rutile NbO2 (P42/mnm) / r²SCAN (remark: doubtful: it includes the strain energy of another functional's geometry) / formation energy -2.8 eV per atom [experiment: formation enthalpy = -797 kJ/mol (rutile type)]
Ge2SbScTe5 (P3m1), -2% biaxial strain in the (0001) plane / rev-vdW-DF2 / energy difference ΔE with respect to the unstrained lattice 6.388 meV/atom / ⟨σ∥⟩ (tension positive) -1.804 GPa
O2Si (Fd-3m), -2.4% uniaxial strain along [111] / PBEsol / energy difference ΔE with respect to the unstrained lattice 6.401 meV/atom / uniaxial tensile stress (negative in compression) -4.902 GPa
Co2Cu (P4/mmm) / PBEsol / magnetic moment 1.2 μB/atom
Al2CdSe2Te2 (C2), +3% biaxial strain in the (001) plane, other dimensions held / PW91 / theoretical Eg (direct) 1.510 eV
AlAsInP (P3m1) / r²SCAN / mean atomic volume 24 Å3/atom
Ag3Sb (P-6m2), -2% biaxial strain in the (0001) plane / PBE (remark: doubtful) / mean density of states in a window of roughly ±0.2 eV centred on EF 0.317 states/eV per atom / Fermi velocity averaged over the Fermi surface 10.31 10⁵ m/s
Ge2SnTe3 (Cm), -3% biaxial strain in the (100) plane / HSE06@PBE / theoretical Eg 0.3 eV
Si2TaTi (P-6m2) / PBEsol / formation energy -0.5 eV per atom
Hf2Mo3N6W (P3m1), at 4 GPa / r²SCAN / mean atomic volume 10 Å3/atom
BrIn3O4 (P4/mmm) / PBE / mean atomic volume 17 Å3/atom
PtSSe (Cm), Cm order / PBE+D3(BJ) / mean density of states in a window of roughly ±0.4 eV centred on EF 0.188 states/eV per atom / energy relative to the P3m1 ordering 2.300 meV/atom
C2N2Nb3V (Cm), +1% uniaxial strain along [001] / PBEsol / maximum distance from C to its first-shell neighbors 2.338 Å / mean lateral strain ε_lat -0.298 %
L12 FeNi3, +2% biaxial strain in the (001) plane / PBEsol / density 8.941 g/cc / nearest-neighbor distance averaged over all atoms 2.462 Å / minimum first-shell distance around Ni 2.462 Å / maximum distance from Ni to its first-shell neighbors 2.515 Å / strain component in the direction normal to (001) -2.323 %
IPPd8 (P-4) / optB86b-vdW / mean density of states in a window of roughly ±0.2 eV centred on EF 0.483 states/eV per atom
Al2GeO7Si (Cm) / MACE-MPA-0 (machine-learned potential) (remark: without LO-TO splitting) / maximum zone-center phonon frequency (no LO-TO splitting) 1081 cm⁻¹
N2NbTa (Pmm2), Pmm2 order with 50% unlike pairs / PET-MAD-S 1.6 (machine-learned potential) / mean atomic volume 11 Å3/atom
double perovskite Ba2CaO6Os, at 3 GPa / LAK / magnetic moment 0.0 μB/atom
AgInTe2 (P-4m2), +2.4% shear strain between [001] and [110] / MS2 (remark: doubtful: the gap is so narrow that the bands may be crossed or inverted) / theoretical Eg (direct) 0.029 eV [experiment: unstrained AgInTe2 (I-42d): smallest direct gap = 1.12 eV (300 K, absorption)]
FeO2Zn (C2/m), on the lattice of FeNiO2 / PBEsol / magnetic moment 0.0 μB/atom
Se3W (P-42_1m) / PBE / mean atomic volume 43 Å3/atom
Ta2N2PCl (Pc) / LDA / mean density of states in a window of roughly ±0.4 eV centred on EF 0.280 states/eV per atom
SSe3TiW (P3m1), -4.5% biaxial strain in the (0001) plane / GFN1-xTB (tight binding) / mean atomic volume 17 Å3/atom
Sc2Ge2Te5 (P-3m1) / rev-vdW-DF2 / unit-cell parameter a 4.168 Å / cell parameter along the c axis 17.06 Å / density 5.648 g/cc / nearest-neighbor distance averaged over all atoms 2.915 Å / minimum first-shell distance around Ge 2.962 Å / maximum distance from Ge to its first-shell neighbors 2.991 Å